Computed values

amorphous InGaZnO4 of low density (4.75 g/cm³), Zn atom (bonded to 4 O; 3.13 Å from the defect) at an O vacancy (charge +2; the missing O was bonded to 2 In and 1 Ga; nearest metals Ga at 1.7 Å, In at 2.5 Å, In at 2.7 Å, Zn at 3.1 Å and In at 3.4 Å) by r²SCAN (remark: such values missed their lab check; a learned potential made the glass) -> ⁶⁷Zn quadrupole coupling C_Q (eQV_zz/h) 22.3 MHz, EFG tensor asymmetry 0.41